Ga on As's site near the interface of Al2O3 on As-terminated GaAs(001), 9.4 Å into the GaAs from interface 2, the lower As-terminated (001) face of GaAs against Al2O3, at a site bonded to 4 Ga; TASK (remark: one site in one model; not converged with the cell's size; the same calculation in HSE06 missed its lab check); transition level above valence band of GaAs (0/-1): 0.25 eV; transition level above valence band of GaAs (-1/-2): 0.65 eV
arsenic vacancy near the interface between HfO₂ and Ga-terminated GaAs(001), 4.7 Å from interface 1 toward the GaAs bulk, top cation-terminated (001) GaAs/HfO₂ boundary, bonds to 4 Ga; HSE06 hybrid DFT (remark: one site in one model; the defect moves or rebonds away from this site; not converged with the cell's size; this method missed its lab check); transition level above valence band of GaAs (-1/-3): 1.04 eV; transition level below conduction band of GaAs (-1/-3): 0.21 eV; transition level above valence band of amorphous HfO2 (-1/-3): 3.20 eV; transition level below conduction band of amorphous HfO2 (-1/-3): 2.35 eV
an As vacancy near the interface of pseudomorphic Al0.25Ga0.75As on GaAs(001), 6.4 Å into the GaAs from interface 1, at a site bonded to 4 Ga; r2SCAN meta-GGA (remark: one site in one model; the same calculation in HSE06 missed its lab check); transition level above valence band of GaAs (+1/-1): 0.45 eV